{"formula": "ordered Zr0.5Hf0.25Ti0.25O2", "sg": "P1, No. 1", "xc": "r2SCAN", "mean distance from Hf to its 5 nearest neighbours [Å]": 2.070}
{"formula": "ordered Hf0.5Zr1.5Ga", "sg": "Fmm2, No. 42", "xc": "r2SCAN", "mean distance from Hf to its 5 nearest neighbours [Å]": 2.876}
{"formula": "HfZrGa", "sg": "Ima2, No. 46", "xc": "r2SCAN", "mean distance from Hf to its 5 nearest neighbours [Å]": 2.875}
{"formula": "HfZrGe2O8", "sg": "Pm", "xc": "PBEsol", "mean distance from Hf to its 5 nearest neighbours [Å]": 1.999, "mean distance from Zr to its 5 nearest neighbours [Å]": 2.019}